DFT results

Within r²SCAN, F on the O site complexed with La on the Zr site in monoclinic ZrO₂ [P2₁/c] (charge 0, on the O site with 3 Zr at 2.05 to 2.16 Å) (remark: such values missed their lab check) is found to have an initial-state O 1s core-level shift ΔEB with respect to the perfect crystal for the atom at 4.9 Å from the defect centre of 0.30 eV and an initial-state O 1s core-level shift ΔEB with respect to the perfect crystal for the atom at 5.4 Å from the defect centre of -0.17 eV.
Within r²SCAN, Hf on the Al site complexed with Hf on the Al site in α-Al₂O₃ (charge -2) (remark: such values missed their lab check) is found to have an initial-state ΔBE(O 1s) w.r.t. perfect crystal (one atom at r = 3.6 Å from defect center, 3rd highest value of 3 site types at this r) of -1.12 eV, an initial-state O 1s core-level binding energy shift relative to the pristine crystal for an atom 3.6 Å from the defect center (2nd highest value among 3 inequivalent site types at that distance) of -0.91 eV, an O 1s binding energy shift from the defect-free crystal in the initial-state approximation, for one atom 3.6 Å from the defect centre (highest value of 3 site types at this distance) of -0.78 eV, an initial-state O 1s core-level shift ΔEB with respect to the perfect crystal for the atom at 4.4 Å from the defect centre of -1.29 eV, an initial-state O 1s core-level shift ΔEB with respect to the perfect crystal for the atom at 4.8 Å from the defect centre of -1.58 eV and an initial-state O 1s core-level shift ΔEB with respect to the perfect crystal for the atom at 5.1 Å from the defect centre of -1.44 eV.
Hf on the Y site complexed with Si on the Y site in cubic Y₂O₃ [Ia3̄] (charge 0, on the Y site with 6 O at 2.25 to 2.33 Å) was studied in r²SCAN (remark: such values missed their lab check), where its initial-state O 1s core-level shift ΔEB with respect to the perfect crystal for the atom at 3.4 Å from the defect centre equals 0.24 eV, its initial-state O 1s core-level shift ΔEB with respect to the perfect crystal for the atom at 3.8 Å from the defect centre equals 0.23 eV, its initial-state O 1s core-level shift ΔEB with respect to the perfect crystal for the atom at 4.4 Å from the defect centre equals -0.04 eV, its initial-state O 1s core-level shift ΔEB with respect to the perfect crystal for the atom at 4.7 Å from the defect centre equals -0.03 eV and its initial-state O 1s core-level shift ΔEB with respect to the perfect crystal for the atom at 4.9 Å from the defect centre equals 0.16 eV.
Within r²SCAN, Si on the La site complexed with a vacancy on the O sublattice in hexagonal La₂O₃ (charge +3, on the O site with 6 La at 2.73 Å and the O site with 4 La at 2.37 to 2.45 Å) (remark: such values missed their lab check) is found to have an initial-state O 1s core-level shift ΔEB with respect to the perfect crystal for the atom at 4.7 Å from the defect centre of 0.98 eV, an initial-state O 1s core-level shift ΔEB with respect to the perfect crystal for the atom at 5.0 Å from the defect centre of 0.36 eV and an initial-state O 1s core-level shift ΔEB with respect to the perfect crystal for the atom at 5.1 Å from the defect centre of 0.48 eV.
F on the O site complexed with Y on the Hf site in ordered Hf₀.₅Zr₀.₅O₂ [Pc] (polar orthorhombic phase, Hf and Zr in alternate (001) planes, charge -2, on the O site with 2 Zr at 2.04 to 2.16 Å and 1 Hf at 2.13 Å) was studied in r²SCAN (remark: such values missed their lab check), where its initial-state O 1s core-level binding energy shift relative to the pristine crystal for an atom 3.2 Å from the defect center (higher value of 2 inequivalent site types at that distance) equals -0.14 eV, its initial-state O 1s core-level shift ΔEB with respect to the perfect crystal for the atom at 3.3 Å from the defect centre equals -0.36 eV, its initial-state O 1s core-level shift ΔEB with respect to the perfect crystal for the atom at 3.4 Å from the defect centre equals -0.31 eV, its initial-state O 1s core-level shift ΔEB with respect to the perfect crystal for the atom at 3.5 Å from the defect centre equals -0.18 eV, its initial-state O 1s core-level shift ΔEB with respect to the perfect crystal for the atom at 3.7 Å from the defect centre equals -0.24 eV and its initial-state O 1s core-level shift ΔEB with respect to the perfect crystal for the atom at 3.8 Å from the defect centre equals 0.03 eV.
Within r²SCAN, C on the O site complexed with W on the In site in bixbyite In₂O₃ [Ia3̄] (charge +3, on the In site with 6 O at 2.13 to 2.23 Å) (remark: such values missed their lab check) is found to have an initial-state O 1s core-level shift ΔEB with respect to the perfect crystal for the atom at 1.5 Å from the defect centre of 3.14 eV, an initial-state O 1s core-level shift ΔEB with respect to the perfect crystal for the atom at 2.3 Å from the defect centre of 2.19 eV, an average change in oxygen 1s binding energy from its perfect-crystal value for 2 atoms 2.4 Å from the defect center (initial-state approximation) of 1.85 eV, an initial-state O 1s core-level shift ΔEB with respect to the perfect crystal for the atom at 2.8 Å from the defect centre of 1.82 eV, an initial-state O 1s core-level shift ΔEB with respect to the perfect crystal for the atom at 3.6 Å from the defect centre of 1.14 eV and an initial-state O 1s core-level shift ΔEB with respect to the perfect crystal for the atom at 3.7 Å from the defect centre of 0.79 eV.
Within r²SCAN, C on the O site complexed with an interstitial Li atom in monoclinic HfO₂ [P2₁/c] (charge -1, on the O site with 4 Hf at 2.14 to 2.25 Å) (remark: such values missed their lab check) is found to have an initial-state O 1s core-level shift ΔEB with respect to the perfect crystal for the atom at 2.2 Å from the defect centre of -0.02 eV, an initial-state O 1s core-level shift ΔEB with respect to the perfect crystal for the atom at 2.3 Å from the defect centre of -0.20 eV, an initial-state ΔBE(O 1s) w.r.t. perfect crystal (one atom at r = 2.6 Å from defect center, 3rd highest value of 3 site types at this r) of -0.37 eV, an initial-state O 1s core-level binding energy shift relative to the pristine crystal for an atom 2.6 Å from the defect center (2nd highest value among 3 inequivalent site types at that distance) of -0.14 eV, an O 1s binding energy shift from the defect-free crystal in the initial-state approximation, for one atom 2.6 Å from the defect centre (highest value of 3 site types at this distance) of -0.04 eV and an initial-state O 1s core-level shift ΔEB with respect to the perfect crystal for the atom at 2.7 Å from the defect centre of -0.30 eV.
Within r²SCAN, Zr on the Sc site complexed with a vacancy on the O sublattice in cubic Sc₂O₃ [Ia3̄] (charge -1, on the Sc site with 6 O at 2.08 to 2.16 Å) (remark: such values missed their lab check) is found to have an initial-state O 1s core-level shift ΔEB with respect to the perfect crystal for the atom at 2.2 Å from the defect centre of 0.10 eV, an initial-state O 1s core-level shift ΔEB with respect to the perfect crystal for the atom at 2.3 Å from the defect centre of 0.10 eV, an initial-state O 1s core-level shift ΔEB with respect to the perfect crystal for the atom at 2.6 Å from the defect centre of -0.16 eV, an initial-state O 1s core-level shift ΔEB with respect to the perfect crystal for the atom at 2.8 Å from the defect centre of -0.05 eV, an initial-state O 1s core-level shift ΔEB with respect to the perfect crystal for the atom at 3.2 Å from the defect centre of -0.11 eV and an initial-state O 1s core-level shift ΔEB with respect to the perfect crystal for the atom at 3.3 Å from the defect centre of -0.21 eV.
Within r²SCAN, N on O's site next to interstitial H in α-quartz GeO2 [P3121] (charge 0) (remark: such values missed their lab check) is found to have an initial-state O 1s core-level binding energy shift relative to the pristine crystal for an atom 3.1 Å from the defect center (higher value of 2 inequivalent site types at that distance) of -0.09 eV, an oxygen 1s initial-state core-level shift (CLS) in binding energy with respect to the pristine crystal, for the one atom with the lower value among 2 inequivalent types 3.2 Å from the center of the defect of -0.03 eV, an O 1s BE(defective) − BE(pristine), initial state only, 2-atom mean for the higher-valued of 2 kinds of site at 3.2 Å from the defect centre of 0.04 eV, an average change in oxygen 1s binding energy from its perfect-crystal value for 2 atoms 3.4 Å from the defect center (initial-state approximation) of -0.07 eV and an average change in germanium 2p binding energy from its perfect-crystal value for 2 atoms 3.6 Å from the defect center (initial-state approximation) of 0.10 eV.
Hf on Al's site in rhombohedral LaAlO3 [R-3c] (charge +1) was studied in r²SCAN (remark: such values missed their lab check), where its average change in oxygen 1s binding energy from its perfect-crystal value for 6 atoms 2.0 Å from the defect center (initial-state approximation) equals 0.51 eV.
Al on the Ga site complexed with an interstitial Li atom in β-Ga₂O₃ [C2/m] (charge +1, on the Ga site with 6 O at 1.94 to 2.07 Å) was studied in r²SCAN (remark: such values missed their lab check), where its oxygen 1s initial-state core-level shift (CLS) in binding energy with respect to the pristine crystal, for the one atom with the lower value among 2 inequivalent types 3.3 Å from the center of the defect equals 0.37 eV, its initial-state O 1s core-level binding energy shift relative to the pristine crystal for an atom 3.3 Å from the defect center (higher value of 2 inequivalent site types at that distance) equals 0.55 eV, its initial-state O 1s core-level shift ΔEB with respect to the perfect crystal for the atom at 3.4 Å from the defect centre equals 0.21 eV, its initial-state O 1s core-level shift ΔEB with respect to the perfect crystal for the atom at 3.5 Å from the defect centre equals 0.39 eV, its initial-state O 1s core-level shift ΔEB with respect to the perfect crystal for the atom at 4.7 Å from the defect centre equals 0.52 eV and its initial-state O 1s core-level shift ΔEB with respect to the perfect crystal for the atom at 5.2 Å from the defect centre equals 0.52 eV.